First-principles data

With HISS, we obtain for near-interfacial nitrogen vacancy in the Al2O3/Al0.25Ga0.75N(0001) system (Al0.25Ga0.75N side of interface 2, the N-face (000-1) of Al0.25Ga0.75N facing Al2O3, 3.5 Å in, 4 Ga neighbours) (remark: one site in one model; a metastable level in HSE06; not converged with the cell's size; the same calculation in HSE06 missed its lab check) a transition level above valence band of Al0.25Ga0.75N (+3/+2) of 1.65 eV.
With HISS, we obtain for V_Ga near the SiO2/Al0.25Ga0.75N interface on the polar faces of Al0.25Ga0.75N (0.8 Å into the Al0.25Ga0.75N from interface 1, the metal face, (0001), of Al0.25Ga0.75N against SiO2, at a site bonded to 3 N + 1 O) (remark: one site in one model; a metastable level in HSE06; includes a wider rearrangement of the stack; the same calculation in HSE06 missed its lab check) a transition level above valence band of Al0.25Ga0.75N (+1/0) of 2.84 eV.